Computed values

CoPdAgIn (space group Pmmm), shear strain of +4.5% between the [001] and [010] directions | CHGNet 0.3.0 (machine-learned potential) (remark: doubtful: it relaxed to a cell whose proportions differ from the given one's by over 8%) | strain energy per atom: 4.677 meV per atom | shear component of the stress tensor: 1.956 GPa
CdSiN2 (space group I-42d), -1.5% (001) biaxial strain | PET-OMAD-S (machine-learned potential) | strain energy per atom: 3.503 meV per atom | avg. in-plane stress (+ = tension): -3.218 GPa
GeZrSnO6 (space group Cm) | GGA-PBEsol | CBM effective mass: 0.39 m0
ZrWCoSi2 (space group I-4m2), +3% biaxial strain in the (110) plane | AM05 | magnetic moment: 0.26 μB per atom
zinc blende AlAs, shear strain of +3% between the [001] and [110] directions | MS2 | strain energy per atom: 3.727 meV per atom | shear component of the stress tensor: 1.730 GPa
BaSiF6 (space group R-3) | HSE | calculated direct band gap: 10.18 eV | harmonic average of the effective mass of holes over crystal directions: 3.032 m0
BaSr2NiO4 (space group C2/c), at 7.5 GPa | HSE | volume: 15.3 Å3/atom
Ge3Sn (space group R3m) | r²SCAN | volume: 25.9 Å3/atom
Ti5AgAl4 (space group P4/mmm) | LDA | E_form: -0.35 eV atom⁻¹
CsNaTeBr4Cl2 (space group C2) | GGA-PBEsol (remark: without LO-TO splitting) | highest Γ-point phonon frequency: 248 cm⁻¹
SrH4O2BrCl (space group Cm) | GGA-PBEsol | compression modulus: 13 GPa
Sr2ScAlO6 (space group Fm-3m) | LDA | volume: 11.7 Å3/atom
Au2AgIn2Sn (space group P-4m2), -0.75% (001) biaxial strain | PET-OMAD-S (machine-learned potential) (remark: without LO-TO splitting) | highest Γ-point phonon frequency: 155 cm⁻¹
Ca3GaAsO3 (space group P63/mmc) | r²SCAN | density: 3.220 g/cm^3 | ⟨d_NN⟩: 2.152 angstrom | a: 5.629 angstrom | cell length c: 11.76 angstrom | average of the 3 shortest interatomic distances from the Ga site: 1.737 angstrom
body-centered cubic Mo, -1.6% (110) biaxial strain | r²SCAN | calculated VBM–CBM gap: 0.00 eV [measured: unstrained Mo (Im-3m): band gap 0 eV (a metal, no gap)]
CdMg6S7 (space group R3m) | SevenNet-0 (machine-learned potential) | isotropic shear modulus μ (Hill approximation): 21.28 GPa | isotropic Young's modulus in the Voigt–Reuss–Hill (VRH) scheme: 56.37 GPa | C11: 88.22 GPa | C12: 38.86 GPa | C13: 33.61 GPa | C33: 93.16 GPa
MgCdSnS3 (space group P3m1), +1% (11-20) biaxial strain, out-of-plane dimension fixed | LDA | strain energy per atom: 2.051 meV per atom | avg. in-plane stress (+ = tension): 1.685 GPa
ZrSi2C3 (space group Imm2), uniaxial strain ε = -3% along [010] | sX-LDA | calculated direct band gap: 0.915 eV
Pb2CdSeTe2 (space group Imm2) | GGA-PBEsol | near-Fermi-level density of states (DOS, window half-width ≈ 0.2 eV): 0.111 states/eV per atom
Hf2RhAu3 (space group P4mm), -1% uniaxial strain along [110] | r²SCAN | a: 3.486 angstrom | cell length c: 8.726 angstrom | density: 16.45 g/cm^3 | ⟨d_NN⟩: 2.814 angstrom | shortest center-to-vertex distance in the Au coordination polyhedron: 2.806 angstrom | maximum first-shell bond length around gold: 3.045 angstrom
ZnAl3 (space group P-6m2) | GGA-PBEsol | compression modulus: 79 GPa
Y2PdAg (space group P4/mmm), +2% biaxial strain in the (110) plane | HSE | volume: 23.4 Å3/atom
γ-GaSe, ε = +1.6% along [11-20], all other strain components zero | BEEF-vdW (remark: doubtful: the differences between the cells may be largely numerical noise or rounding) | lowest q = 0 optical phonon frequency ν_opt (minus sign if imaginary): 48.21 cm⁻¹
GeAs2Te4 (space group R-3m), uniaxial strain ε = -2.4% along [1-100] | LDA | volume: 26.4 Å3/atom